Compound; Space group; Case; Method; Remark; Result
rutile titania; P4_2/mnm, tetragonal; Pt(Ti) center, charge +2, spin 1, about C1 symmetry, nucleus: Ti with 6 O at 1.81 to 2.14 Å, 2.14 Å from the atom with the most spin, mean of 2 alike; DD-PBE0 on HSE06 geometries; not checked against measurements; ⁴⁷Ti QCC -21.8 MHz
interstitial H in amorphous In-Ga-Zn-O with an In:Ga:Zn atomic ratio of 1:2:1; -; 171-atom sample no. 8; HISS + transition-state theory with r2SCAN prefactors; "a learned potential made the glass; the activation energy is too high, to judge by measurements"; "log10 D (cm²/s) at 100 °C, q = +1 -21.6; log10 D (cm²/s) at 200 °C, q = +1 -17.3; log10 D (cm²/s) at 300 °C, q = +1 -14.4; log10 D (cm²/s) at 400 °C, q = +1 -12.5"
O-precovered Ru(0001) (0.25 ML, hcp sites, 2×2); -; "N atom (bonded to 2 C and Hf; one of 2 alike) of intact adsorbed Hf(NEtMe)4, coverage 0.57 per nm²"; RPBE ΔSCF on r2SCAN+rVV10 geometries; not checked against measurements; core-level N 1s binding-energy shift (relative to N bonded to 2 C and Hf in gaseous Hf(NEtMe)4, after adding the adsorbate-free surface's work function) 0.21 eV
amorphous SiO2 surface with OH at an areal density of 4.1 nm⁻²; -; "Br atom (in AlBr; bonded to Al) of the adsorbed product of the step O-H* + O-AlBr2* → (O)2AlBr* + HBr (earlier: AlBr3 monomer binds at O-H and loses Br as HBr), coverage 0.69 per nm²"; HSE06 ΔSCF on r2SCAN+rVV10 geometries; "not checked against measurements; one small patch, and a learned potential made the glass; the surface is metastable, as it has a lower form; the product may have lower forms"; Br 3d5/2 XPS chemical shift referenced to the Br atom bonded to Al in the free AlBr3 molecule -1.30 eV
amorphous 1:1:4 indium-gallium-zinc oxide; -; random atom, defect-free; HSE06 ΔSCF on r2SCAN geometries; "not checked against measurements; a learned potential made the glass"; "shift in O 1s core-electron binding energy (ΔCEBE) from the O average of the film without defects, maximum of 48 sites 0.86 eV; 1σ spread of the O 1s core-level binding-energy shift over 48 sites 0.35 eV; mean O 1s binding-energy shift of the 3 sites coordinated by 2 Ga and 1 Zn, referenced to the mean for O in the defect-free film 0.48 eV; mean O 1s binding-energy shift of the 11 sites coordinated by 1 Ga and 2 Zn, referenced to the mean for O in the defect-free film -0.10 eV; mean O 1s binding-energy shift of the 3 sites coordinated by 2 In and 2 Zn, referenced to the mean for O in the defect-free film -0.20 eV"
HfO2; Pca21; Zr on Hf's site next to interstitial O, charge +1, spin 1/2, about C1 symmetry, nucleus: O with 3 Hf at 2.12 to 2.21 Å and 1 Zr at 2.30 Å, 2.55 Å from the atom with the most spin; HSE06; "this charge is never the stable one; the electron may be partly the host's own"; p contribution to the site's PAW-sphere spin magnetisation 0.013 electrons
adsorbate-free Rh(111); -; "reaction Me* → CH2* + H* (ligand's decomposition on a metal; following CH4 → Me* + H), 0.99 nm² cell"; RPBE//r2SCAN+rVV10; "its electronic state is in doubt; r2SCAN+rVV10's magnetism here may be an artefact"; "energy barrier from a local minimum to a saddle point, largest along the path 0.55 eV; reverse barrier 0.51 eV"
titanium disilicide; Cmcm, orthorhombic; Si-site vanadium, the lowest of the inequivalent sites, rich limits set by the pure elements or spontaneous vacancies, ignoring other compounds; r²SCAN; not checked against measurements; "V impurity formation energy in the Ti-rich limit, referenced to bulk V -0.24 eV; V impurity formation energy in the Si-rich limit, referenced to bulk V 0.47 eV"
beta-Ga2O3; C2/m; Se on O's site, on the O site with 4 Ga neighbours at a mean 2.01 Å, net spin 0 μB at charge +6 and 1 μB at charge +5; HISS; "it has rearranged away from the named sites; one charge is never the lowest (negative U); an unsure charge correction; this method missed its lab check"; "(6+/5+) thermodynamic transition level above the valence band edge 1.97 eV; (6+/5+) thermodynamic transition level below the conduction band edge 3.42 eV"
amorphous 3:2:1 indium-gallium-zinc oxide; -; "O atom (bonded to 2 In and 2 Ga; 3.66 Å from the defect) at an O vacancy (charge 0; the missing O was bonded to 3 In and 1 Ga; nearest metals Ga at 1.6 Å, In at 2.0 Å, In at 2.6 Å, In at 2.6 Å and In at 3.6 Å)"; r²SCAN; "such values missed their lab check; a learned potential made the glass"; "nuclear quadrupole coupling constant C_Q of ¹⁷O 1.81 MHz; η (EFG) 0.19"
amorphous indium zinc oxide with an atomic In:Zn ratio of 5:1; -; "O atom (neighbours Zn at 1.86 Å (which has 4 O), In at 2.03 Å (5 O), In at 2.12 Å (5 O); 2.11 Å from the defect) at an O vacancy (charge +2; the missing O was bonded to 3 In; nearest metals In at 2.1 Å, In at 2.1 Å, In at 2.7 Å, Zn at 3.0 Å and In at 3.8 Å), 1 eV broadening, energy scale calibrated to ZnO's measured peak"; r2SCAN with half a core hole; "such values missed their lab check; a learned potential made the glass"; "rising-edge energy at 0.25 Mb in the O K-edge absorption spectrum 531.56 eV; O K-edge XAS intensity-weighted average energy (IWAE, 528–548 eV) 538.65 eV; position of the 1st of 2 absorption peaks at the O K edge 534.3 eV; absorption peak position E_peak at the O K edge (peak 2 of 2) 538.2 eV"
Mn substituting for Cu at the Σ5 (310)[001] symmetric tilt grain boundary in θ-CuAl2; -; 2.2 solute atoms per nm²; r²SCAN; "may include another fault beside the boundary; the solute's site lies off the boundary plane; the functionals differ on the solute's moment"; Mn dopant magnetic moment 2.51 μB
Sb_Se point defect in suspended monolayer GaSe; -; -; r2SCAN+rVV10; "a lower bound, as the guest's own compounds aren't counted; not checked against measurements"; "neutral defect formation energy under Ga-rich conditions, with μ_Sb referenced to solid Sb 1.12 eV; neutral defect formation energy under Se-rich conditions, with μ_Sb referenced to solid Sb 2.38 eV"
amorphous 1:3:6 indium-gallium-zinc oxide; -; In atom (bonded to 6 O at 2.10 to 2.36 Å), defect-free, quenched sample 8; r2SCAN with semicore states; "such values missed their lab check, which had only other elements; a learned potential made the glass; the sign means little, as η is near 1"; ¹¹⁵In quadrupole coupling C_Q (eQV_zz/h) -205 MHz
gas-phase oxidative-addition pathway from Ni(CO)3 + H2S to NiH(SH)(CO)3; -; -; ωB97M-V//ωB97X-D3(BJ); -; "Eckart tunneling correction factor for the highest transition state at 100 °C 1.1; Eckart tunneling correction factor for the highest transition state at 200 °C 1; Eckart tunneling correction factor for the highest transition state at 300 °C 1; Eckart tunneling correction factor for the highest transition state at 400 °C 1"
Ir(cyclo[CCHCHCHCH])(CO)2 on Ir(100); -; -; RPBE//rev-vdW-DF2; "the same calculation in rev-vdW-DF2 missed its lab check; an adsorbate's ring lies on the surface, and has nearly left its metal"; formation energy w.r.t. Ir(s) + CH4(g) + H2O(g) + H2(g) 8.15 eV
GaAl3P4; P-43m; Li on Al's site, an ordered alloy, in the growth that favours it most, with chemical potentials relative to the elements of -1.19 eV for Li and -1.38 eV for Al; r2SCAN with HSE06 band edges; "an unsure finite-size correction; not checked against measurements"; E_f(q = +4, EF = E_VBM) 2.01 eV
amorphous In2O3; -; "In atom (bonded to 5 O; 2.45 Å from the defect) at an O vacancy (charge 0; the missing O was bonded to 4 In; nearest metals In at 1.9 Å, In at 2.0 Å, In at 2.4 Å, In at 2.5 Å and In at 3.6 Å)"; LAK on r2SCAN geometries; "such values missed their lab check, which had only other elements; a learned potential made the glass; it may ionize in a larger cell"; ¹¹⁵In quadrupole coupling C_Q (eQV_zz/h) 179 MHz
amorphous Ga-Zn oxide (Ga:Zn = 5:1); -; "O atom (bonded to 1 Ga and 3 Zn; 3.82 Å from the defect) at an O vacancy (charge 0; the missing O was bonded to 1 Ga and 2 Zn; nearest metals Ga at 1.5 Å, Zn at 1.6 Å, Zn at 2.5 Å, Ga at 3.2 Å and Ga at 3.5 Å)"; r²SCAN; "such values missed their lab check; a learned potential made the glass"; "nuclear quadrupole coupling constant C_Q of ¹⁷O 2.58 MHz; η (EFG) 0.74"
HfO2:(Mg,Ta) in the polar Pca2₁ phase, on 3.12% and 6.25% of cation sites respectively; -; stress-free, one quasi-random Hf29Ta2MgO64 cell, single domain, axis 1 the long one and 3 along the polarization as counted from fluorite; PBEsol; not checked against measurements; "piezoelectric stress constant e33 -1.34 C/m2; piezoelectric stress constant e31 -1.67 C/m2; piezoelectric stress constant e32 -1.42 C/m2; piezoelectric stress constant e15 -0.25 C/m2; piezoelectric stress constant e24 0.68 C/m2"
amorphous 1:4:1 indium-gallium-zinc oxide; -; O atom (bonded to 3 Ga and 1 Zn at 1.86 to 2.26 Å), defect-free, quenched sample 3; r2SCAN with semicore states; "such values missed their lab check; a learned potential made the glass"; nuclear quadrupole coupling constant C_Q of ¹⁷O 3.43 MHz
amorphous gallium zinc oxide with an atomic Ga:Zn ratio of 1:1; -; "Ga atom (neighbours O at 1.82, 1.82, 1.85 and 1.88 Å; nearest metal Zn at 2.88 Å; 4.63 Å from the defect) at an O vacancy holding one H (charge 0; as H on metal; the missing O was bonded to 1 Ga and 2 Zn; nearest metals Ga at 1.7 Å, Zn at 2.0 Å, Zn at 2.1 Å, Ga at 2.9 Å and Zn at 3.3 Å)"; HSE06 on r2SCAN geometries; "a learned potential made the glass; it may ionize in a larger cell; this form is never the stable one in HSE06"; "s-orbital spin population in the atom's PAW sphere 0.005 electrons; p spin population ρp inside the atom's PAW sphere 0.005 electrons; d-projected spin population within the atomic PAW sphere 0.000 electrons"
initially bare MgO(100), after adsorbing 11.4 HCl per nm²; -; reaction HCl(g) → HCl(surface, split or whole), 1.41 nm² cell; HSE06//r2SCAN+rVV10; "not checked against measurements; a rebuilt layer, which a real surface needn't reach"; mean reaction energy between 8.5 nm⁻² and this coverage -0.65 eV
amorphous 1:1:2 indium-gallium-zinc oxide; -; "O atom (neighbours Ga at 1.83 Å (which has 3 O), Zn at 1.95 Å (4 O), Zn at 2.09 Å (4 O), In at 2.39 Å (5 O); 2.63 Å from the defect) at an O vacancy with one H 4.0 Å away (charge 0; as H on metal; the missing O was bonded to 2 In and 2 Zn; the metals nearest to the vacant site are Ga at 1.8 Å, In at 2.0 Å, Zn at 2.1 Å, Zn at 2.8 Å and Zn at 3.3 Å)"; LAK on r2SCAN geometries; "a learned potential made the glass; this form is never the stable one in HSE06"; "s-orbital spin population in the atom's PAW sphere 0.008 electrons; p spin population ρp inside the atom's PAW sphere 0.100 electrons"
intermediate of the gas-phase oxidative addition Ru(dmbd)(CO)2 + PH3 → RuH(dmbd)(PH2)(CO)2; -; "singlet, with both the old and the new bonds; dmbd: 2,3-dimethylbutadiene"; ωB97X-D3(BJ); -; "S − ΣS(free reactants) at 298 K, 1 bar -161.0 J/(mol K); Hirshfeld fragment charge (first reactant) 0.03 e"
TaN; P-62m; Ga migration by the vacancy mechanism, on Ta's site, paired with a vacancy of Ta; RPBE on r2SCAN geometries; "not checked against measurements; may not be converged with the cell's size"; impurity–vacancy binding energy (positive if attractive) 0.01 eV
monoclinic ZrO2(-111) bearing 2.3 terminal OH, 2.3 bridging OH and 2.3 H2O per nm² (hydroxylated); -; reaction O-H* + MoO2Cl2 → O-MoO2Cl* + HCl (first ligand exchange), 1.33 nm² cell; r2SCAN+rVV10; "other bonds change too; the saddle covers only part of the step; the saddle may be that of another motion"; "zero-point energy correction to the activation barrier from the adsorbed state -0.05 eV; ΔE_ZPE of the TS, referenced to infinitely separated reactants 0.04 eV"
C on O's site with added H near the interface of amorphous HfO2 on amorphous InGaZnO4; -; 6.7 Å into the amorphous InGaZnO4 from interface 1; HISS; "one site in one model; includes a wider rearrangement of the stack; the passivant doesn't stay bonded at the defect; not checked against measurements"; detachment energy of hydrogen as a free atom, with the charge state staying at +2 2.59 eV
EtOH adsorbed on fluorinated α-Al2O3(1-102), with 8.2 terminal F and 8.2 bridging F per nm²; -; coverage 0.82 per nm², intact; r2SCAN+rVV10; "the surface is metastable, as it has a lower form; a bond of the surface opens"; "net QTAIM charge of the adsorbate 0.04 e; E_vac(after adsorption) − E_vac(before adsorption) -2.19 eV"
amorphous In-Ga-Zn oxide (In:Ga:Zn = 2:1:2); -; H on metal at interstitial H (charge -1); HSE06 on r2SCAN geometries; "such values missed their lab check, which had only other elements; a learned potential made the glass; some sites aren't minima in HSE06; some sites include a lasting rearrangement of the glass; most sites probably have a lower form"; "²H nuclear quadrupole coupling constant C_Q (mean absolute value, 28 sites) 0.058 MHz; min. absolute ²H QCC (C_Q, 28 sites) 0.037 MHz; maximum magnitude of the ²H quadrupolar coupling constant C_Q over 28 sites 0.087 MHz; spread (1 s.d.) in the absolute value of the nuclear quadrupole coupling constant C_Q of ²H among 28 sites 0.015 MHz; ⟨abs(C_Q)⟩ of ²H over 3 sites bonded to 2 Ga 0.070 MHz; ⟨abs(C_Q)⟩ of ²H over 5 sites bonded to 2 In 0.047 MHz"
Si-H bond oxidation by H2O2 in water (SiGe cluster model SiH(GeH3)(OH)-H); -; 3 further explicit waters, etchant at 1 mol/L, multistep oxidation; r2SCAN-D4/SMD//B3LYP-D4; "this method missed its lab check; in ωB97M-V/SMD it lies below a neighboring minimum, so is no barrier from that side"; Gibbs activation energy ΔG‡ of TS1 measured from the separate reactants (2 H transfers with formation of the Si-O bond, 25 °C) 57.3 kJ mol⁻¹
pentatungsten trisilicide; I4/mcm, tetragonal; W5Si3-type structure, in shear on (110) along [1-11], other stresses relaxed; PBEsol; past the peak, where the crystal may have given way; shear stress based on instantaneous area at a shear strain γ of 22.3% 13.3 GPa